Calculated properties

1. Cu in Fm-3m, adsorbed atomic F on the (111) surface, unreconstructed, with the B step (close-packed, with a triangular microfacet), on the vicinal (332) surface with terraces 11.7 Å wide, one F per 7.6 Å of step, with F at the step, bonded to 2 Cu of the step's edge: RPBE on rescaled PBEsol geometries (remark: not checked against measurements) energy relative to its best terrace site -0.34 eV